Simulation summary

r2SCAN+rVV10 with HSE06 band edges gives a cubic zirconia(111)/tetragonal magnesium fluoride (100) stack a valence band offset Ev(ZrO₂) − Ev(MgF₂) of 3.13 eV and a conduction band offset Ec(ZrO₂) − Ec(MgF₂) of -1.50 eV.
r2SCAN+rVV10 with HSE06 band edges predicts that Fm-3m Al(111) on R-3m B6O(0001), fit 2 (remark: this method failed a lab check: a barrier's change between two metals on one substrate) has a Schottky barrier Φn of 0.0283 eV and a Schottky barrier Φp of 2.78 eV.
r2SCAN+rVV10 predicts that the cubic iridium(110)/hexagonal aluminum nitride (112̄0) interface has a shortest interatomic distance across the interface of 2.07 Å and an interfacial dipole shift of 0.808 eV.
r²SCAN predicts that the (001) surface of CoNi (Pbcm) has an E_vac − EF of 5.0 eV.